Computed values

- Ti2Co3NiAl10 [Amm2, No. 38], under uniaxial strain of -1.6% in the [010] direction: DFT-r2SCAN lattice constant a 5.498 Å, lattice constant b 5.406 Å, lattice constant c 14.43 Å, density 4.654 g/cm³, mean distance to the nearest neighbour 2.462 Å, shortest distance from Al to its first shell of neighbours 2.379 Å
- K4Cu2PSb [Amm2]: DFT-PBEsol elastic Debye temperature 188.4 K
- BaSi7P10 [P1, No. 1], +0.8% isotropic strain within the (001) plane: DFT-PBEsol volume 20.3 Å³ per atom
- Y5Ti3N8 [R-3m, No. 166], under uniaxial strain of +1.6% in the [1-100] direction, other dimensions fixed: DFT-PBEsol calculated band gap 0.00 eV
- Mn2PtAl3 [Pmmm, No. 47], 90° magnetic spiral: DFT-PBEsol density of states within about 0.4 eV of the Fermi level 0.583 states/eV per atom, largest spin moment on one atom 1.744 μB, energy relative to the parallel start -18.95 meV per Mn atom
- vacancy-ordered double perovskite Cs2TeI6: DFT-HSE06 calculated smallest direct gap 2.227 eV
- B8P6SbAs [Amm2, No. 38], under uniaxial strain of -3.6% in the [001] direction, other dimensions fixed: evGW0@PBEsol calculated smallest direct gap 1.281 eV
- LaMnAl6 [P4/mmm, No. 123], AFM, alternating (001) planes: DFT-r2SCAN net magnetic moment 0.00 μB per atom
- Nb8Ni3Pd [C2/m, No. 12]: DFT-PBEsol density of states within about 0.4 eV of the Fermi level 0.827 states/eV per atom, shear modulus (Hill average) 68.37 GPa, Young's modulus (Hill average) 184.0 GPa, Poisson's ratio (Hill average) 0.346, longitudinal speed of sound in a polycrystal 5.611 km/s, transverse speed of sound in a polycrystal 2.725 km/s
- Sr3Ga3Ge2TaO14 [P321, No. 150], +3% isotropic strain within the (0001) plane: DFT-PBEsol mean electron effective mass 0.40 electron masses
- CaZnSi [P63/mmc]: optPBE-vdW density of states within about 0.2 eV of the Fermi level 0.236 states/eV per atom
- LiAgC2 [P-6m2, No. 187], +3% isotropic strain within the (0001) plane: DFT-HSE06 mean electron effective mass 0.37 electron masses
- TaTiCo3Cu [R3m, No. 160], under uniaxial strain of +2.4% in the [0001] direction, other dimensions fixed: DFT-r2SCAN density of states within about 0.2 eV of the Fermi level 1.235 states/eV per atom, energy relative to the unstrained cell 8.661 meV/atom, uniaxial stress, positive in tension 8.783 GPa
- SnHfSSe3 [Pm]: rVV10 lowest optical phonon at the zone centre (negative if imaginary) 41.92 cm⁻¹
- C2H7N3O2 [P-1]: DD-PBE0 calculated smallest direct gap 7.032 eV
- Sr2InBi5 [Cmmm]: PET-MAD-S 1.6 (machine-learned potential) formation energy -0.49 eV per atom